DFT results

Crystal, Space group, System, Theory, Result, lab value
Ca4Ru4BC3, I4mm, -, r2SCAN meta-GGA, mass density 4.386 g cm⁻³; mean nearest-neighbour (NN) spacing 2.397 Å; unit cell dimension a 5.343 Å; c-axis length 16.22 Å; mean interatomic distance between boron and its 4 nearest neighbouring atoms 2.116 Å; mean interatomic distance between carbon and its 4 nearest neighbouring atoms 2.063 Å, -
PdZn3 (100) surface, "I4/mmm, No. 139", slab thickness = 5.5 Å, r2SCAN+SOC, E_vac − EF 4.37 eV, -
CrB-type YGe, Cmcm, "(100) surface, 10.6 Å film", r2SCAN+rVV10, density of electronic states g(E) within roughly 0.2 eV on either side of the Fermi level 0.655 states/eV per atom, -
B1 YN, -, -, HSE06 hybrid DFT, calculated largest eigenvalue gap in the neighborhood of the Fermi level 1.068 eV; calculated energy gap between occupied and unoccupied states 1.068 eV, band gap 1.5 eV
Mo4Se3Te5, "Pm, No. 6", -, r2SCAN+rVV10, unit cell dimension a 5.978 Å; b lattice parameter 3.454 Å; c-axis length 13.83 Å, -
Nb2CrMn, Fm-3m, "(110) surface, 6.5 Å film", MGGAC, E_vac − EF 4.59 eV, -
KAuCl2, P63/mmc, "(11-20) surface, 5.0 Å film", WC, EA 1.87 eV, -
Ta5NbMo6, "Immm, No. 71", -, DFT-LDA, density of electronic states g(E) within roughly 0.4 eV on either side of the Fermi level 0.724 states/eV per atom, -